Calculated properties

When Ta8Ni (space group I4/mmm) is calculated with EAM (force field) (remark: without LO-TO splitting), the highest phonon wavenumber at q = 0 (without LO–TO splitting) is 160 cm^-1.